[DFT-PBEsol] Mg2PdAuAl (C2/c, monoclinic) (remark: doubtful): energy of mixing from Mg2Pd2Al and Mg2Au2Al in the Immm structure = -18.28 meV/atom